First-principles data

| Formula | Symmetry | Case | Theory | Remark | Result |
|---|---|---|---|---|---|
| Y3AlN | Cmcm | - | vdW-DF3-opt2 | doubtful: it includes the strain energy of another functional's geometry | ΔE_f -0.96 eV atom⁻¹ |
| Ti4CuBi2 | C2/c, #15 | neutral Bi monovacancy, 28-atom supercell, referenced to the pure elements | hybrid DFT (HSE06) | doubtful: it includes the strain energy of another functional's geometry | E_form 3.24 eV |
| (110)-oriented NbV4Mn5 surface | P4/mmm, #123 | 8.1 Å thin film | PET-OMat-S (machine-learned potential) | - | surface energy σ 2.69 J m⁻² |
| (001)-oriented orthorhombic LuGaO3 surface | - | 10.3 Å thin film | hybrid DFT (HSE06) | - | CBM depth below vacuum 2.95 eV |
| Cu2ZrSSeTe | P-1, #2 | neutral antisite Cu on the S sublattice, 24-atom supercell, referenced to the pure elements | r2SCAN+rVV10 | - | E_form 4.52 eV |
| Pt4NiCu4 | I4/mmm, #139 | - | EAM (force field) | - | elastic constant C44 76.37 GPa; polycrystalline Poisson's ratio ν (Hill average) 0.380; longitudinal wave speed c_L in a polycrystal 3.943 km/s; S-wave velocity of the polycrystalline material 1.736 km/s; θ_D from the mean sound velocity 251.1 K |
| hexagonal GeSb4Te7 | P-3m1 | Pt substituting for Sb (site 1 of 2), 1 in 16 | PET-OMat-S (machine-learned potential) | doubtful: it includes the strain energy of another functional's geometry | substitution energy 0.26 eV |
| Cs2Lu2Bi2S | I4/mmm, #139 | - | DFT (r2SCAN) | - | cell parameter a 5.171 Å; c-axis length 19.84 Å |